crystal	symmetry	system	method	remark	result
Y<sub>3</sub>Ni<sub>6</sub>Al<sub>2</sub>	Im-3m	Sn<sub>Al</sub> center, 1 out of 8	r2SCAN+SOC	-	substitution energy 0.43 eV
Sr<sub>5</sub>Au<sub>4</sub>Ge	P4/mmm	Ba<sub>Sr</sub> center (site 3 of 3), 1 out of 20	r2SCAN	-	N(E) within ~0.4 eV of E<sub>F</sub> 0.551 states/eV per atom
NiFe	-	slab cut parallel to the (110) plane, ≈10-Å-thick layer, film plane {110} in the underlying cubic frame, outermost Fe exchanged for Mo	vdW-DF-cx	-	electron work function 3.80 eV
Mg2Zn8Se2Te3S5	Pm	-	LDA	doubtful: it includes the strain energy of another functional's geometry	formation energy -0.77 eV per atom
NaTlO2	I41/amd	Mg substituting for Na, 1 in 8	r2SCAN+D3(BJ)+SOC	doubtful: it includes the strain energy of another functional's geometry	substitution energy -1.67 eV
Ba4Pd5Rh3Cd4	Cm	-	r2SCAN+D3(BJ)	doubtful: it includes the strain energy of another functional's geometry	energy relative to the composition-weighted average of BaPd<sub>2</sub>Cd and BaRh<sub>2</sub>Cd in their Pmmn forms 28.52 meV per atom
LaTlSeTe	R3m	(11-20) facet, 8.9 Å thin film	LDA	-	EA 3.19 eV
RbCrSe<sub>2</sub>	R3m	-	r2SCAN	-	G<sub>Hill</sub> 29.56 GPa; modulus of elasticity (Hill average) 73.55 GPa; elastic tensor component C<sub>11</sub> 88.90 GPa; elastic tensor component C<sub>12</sub> 29.07 GPa; elastic tensor component C<sub>13</sub> 25.20 GPa; elastic tensor component C<sub>33</sub> 94.80 GPa
InGaF6	R-3	(11-20) surface, 7.8 Å film	r2SCAN	-	surface energy 0.85 J/m²
ordered CoNiGe<sub>0.5</sub>Si<sub>1.5</sub>	Fmm2	-	HSE06	doubtful: it includes the strain energy of another functional's geometry	formation energy -0.28 eV per atom
AgCu7	-	(100) film, about 7 Å thick, with Ti for the outermost Ag	PBEsol	-	N(E) within ~0.2 eV of E<sub>F</sub> 0.529 states/eV per atom
FeCo<sub>2</sub>B	Pnma	(0 1 0) facet, 9.8 Å thin film	HSE06	doubtful	electron work function 3.89 eV
Y<sub>3</sub>NiIn<sub>3</sub>Sn<sub>2</sub>	P-62m	(10-10) facet, 13.0 Å thin film	r2SCAN	-	average nearest-neighbor distance 2.851 Å; film thickness t from the outermost nuclear positions 11.18 Å; smallest interatomic separation 2.701 Å
Mg6S5Se	C2/m	(010) surface, 16.6 Å film	r2SCAN	-	EA 2.96 eV
ZrPt<sub>5</sub>As	P4/mmm	Sn<sub>As</sub> center, 1 out of 4	vdW-DF3-opt2	doubtful: it includes the strain energy of another functional's geometry	substitution energy -0.43 eV
In<sub>7</sub>P<sub>6</sub>As	Cm	-	PBEsol	-	G<sub>Hill</sub> 31.43 GPa; modulus of elasticity (Hill average) 81.23 GPa; ν<sub>H</sub> 0.292; empirically estimated Vickers hardness 4.746 GPa